Computed values

* otherwise H-passivated Si(110) surface, reaction AsH2C(CH3)3(g) → AsHC(CH3)3* + H* (dissociative adsorption) at two top atoms that face each other across a trough (bare Si and bare Si), 1.25 nm² supercell: r²SCAN+rVV10 d(As-Si) of the new bond, product 2.40 angstrom, d(H-Si) of the new bond, product 1.49 angstrom